Simulation summary

When a perovskite cell of 4 SrTiO3 units with 1 of its titanium atoms replaced by zirconium (film orientation: (111), biaxial strain: 0%, SG: P1, axes: pseudocubic, a ≤ b ≤ c) is calculated with DFT (PBEsol) (remark: the same calculation in r2SCAN+rVV10 missed its lab check; for one orientation of the dopants; the cell is polar, so this may be a frozen ferroelectric's response; r2SCAN+rVV10 missed a lab check of how strain shifts anatase's soft mode; omits the quantum motion that keeps real SrTiO3 non-polar), the soft phonon frequency for polarization along a is 92 cm^-1, the soft-mode frequency along the b axis is 94 cm^-1, the soft phonon frequency for polarization along c is 54 cm^-1, the relative weight of the soft mode in the phonon part of the permittivity (E ∥ a) is 0.12, the fractional soft-mode contribution to ε_ion along b is 0.17 and the relative weight of the soft mode in the phonon part of the permittivity (E ∥ c) is 0.12. When the reaction O-SiH(NMe2)2* + H2O → O-SiH(NMe2)(OH)* + HNMe2 (co-reactant's ligand exchange; following O-H* + SiH(NMe2)3 → O-SiH(NMe2)2* + HNMe2; the grafted Si is bonded to one O of the surface) on amorphous SiO2 with 4.1 OH per nm² (1.45 nm² cell) is calculated with ωB97M-V//r²SCAN+rVV10 (remark: r2SCAN+rVV10 missed its lab check on barriers; a higher saddle may lie on the way; one patch of a glass that a learned potential made; the by-product is still bonded), the Eb,rev referenced to the adsorbed products is 0.45 eV. We ran B3LYP-D4/C-PCM on the intermediate in the aqueous cleavage of the Hf-N bond of Hf(NH2)3-NHHf(NH2)3 (a cluster model of a nitrogen-rich nitride of Hf) by F⁻ (3 further explicit waters, etchant at 1 mol/L, a path on which the metal first binds the new group; at this point: with the bond whole and a new group other than water on the metal) and found that its r(Hf–N_leaving) is 2.352 Å. We ran r²SCAN+rVV10 on a slab model of the orthorhombic Pbcn HfO2 (101) surface (free-standing, 5 cation layers) (Miller indices referred to a 4.9 × 5.7 × 5.2 Å cell, clean surface) (remark: not checked against measurements) and found that its size of the in-plane polar shift between the cation and anion sublattices in the middle of the film is 0.062 Å and its out-of-plane polar displacement of cations relative to anions at the film centre (magnitude) is 0.000 Å. We ran rev-vdW-DF2//r²SCAN+rVV10 on an inhibitor layer of butanethiol (bound by BuSH + Cl* → C4H9S* + HCl) on silicon (100) surface, 2×1 dimer reconstruction, with one chlorine atom on each dimer atom (A = 1.18 nm² per cell) (remark: r2SCAN+rVV10 missed its lab check on layers' densities and losses; the full layer is unfavourable at 200 °C and 100 Pa; this layer may not form) and found that its reaction energy per newly adsorbed molecule as the surface density rises from 5.9 to 6.8 molecules/nm² is 0.24 eV. We ran optB88-vdW//rev-vdW-DF2 on CH2C(C)C(CH3)CO* dissociation to CHC(C)C(CH3)CO* + H* at the (10-15) surface of ruthenium (remark: the same calculation in rev-vdW-DF2 missed its lab check; the barrier may be far too high, as the path may not begin at the reactant's lowest pose) and found that its forward activation barrier from the adsorbed reactant is 0.88 eV. We ran harmonic transition-state theory on r²SCAN+rVV10//rev-vdW-DF2 on CH3C(O)2CHC(CH3)O(ads) → CH3C(CH)O(ads) + CH3C(O)O(ads) on Rh(111) (remark: the same calculation in rev-vdW-DF2 missed its lab check on barriers; the slab's lower magnetic state isn't used) and found that its log10 kf(200 °C) in s⁻¹ is 10.6, its log10 kf(300 °C) in s⁻¹ is 11.1, its log10 kf(400 °C) in s⁻¹ is 11.4 and its common logarithm of the rate constant of the back reaction in s⁻¹ per site, at 300 °C and unit coverages is -3.7. We ran r²SCAN+rVV10 on the polar Pca2₁ phase of ZrO2 with 12.5 cat.% Nb and N on 6.25% of anion sites (stress-free, one Zr28Nb4O60N4 SQS, homogeneous ferroelectric reversal, oxygen shifting across the cation planes via the Pbcm phase) (remark: this method missed its lab check; real films switch at far lower fields) and found that its intrinsic coercive field for forward switching, from the steepest slope of the energy path is 12.4 MV/cm and its intrinsic switching field from the maximum slope of the energy path, backward is 12.4 MV/cm. When gaseous Mo(CO)2 (name: dicarbonylmolybdenum) is calculated with ωB97M-V//ωB97X-D3(BJ) (remark: a ground state's spin is unsure), the spin multiplicity of the ground state is 3. When an oxygen vacancy (V(O)) in hexagonal lanthanum oxide (charge -2, spin 1, on the O site with 4 La at a mean 2.39 Å, about C3v symmetry, nucleus: La with 7 O at 2.36 to 2.78 Å, 5.43 Å from the atom with the most spin, mean of 3 alike) is calculated with HSE06 hybrid DFT (remark: hardly checked against measurements for such a metal; the orbital term is left out, and may be large; the isotropic part lacks core polarization), the A_iso(¹³⁹La) is -7.77 MHz and the anisotropic HF constant b of ¹³⁹La (defined by A∥ = a + 2b) is 1.13 MHz. We ran PBE0-D3(BJ) on the gas-phase reaction Sc(NHMe)3 → ScH(NHMe)2 + HN=CH2 (remark: not checked against measurements; the saddle lies below the separated products) and found that its HTS − H_reactants at 298 K, single step is 137.1 kJ/mol and its STS − S_reactants at 298 K and 1 bar, single step is -4 J/(mol K). When a surface Mo atom (bonded to 10 Mo, and to F of the adsorbate; 0.1 Å above the adsorbate-free surface's top heavy atom; one of 5 alike) beside intact adsorbed WF6 on clean Mo(110) surface (at a coverage of 0.89/nm²) is calculated with RPBE ΔSCF on r²SCAN+rVV10 geometries (remark: its lab check passed, but had no case like this; partly dissociated, with a bond stretched by over 18%; at best metastable, as a reacted form is lower), the molybdenum 3d5/2 electron binding energy below the Fermi level after calibration against a single experimental peak is 227.89 eV and the Mo 3d5/2 binding energy shift relative to the substrate peak is -0.01 eV.